Calculations on Cu3Ni3Sb2 (Fmmm) with DFT-PBEsol (remark: doubtful: the cell and its end members may not have kept one structure) yield a mixing energy relative to Ni3Sb and Cu3Sb in the Pm-3m structure of 10.97 meV per atom.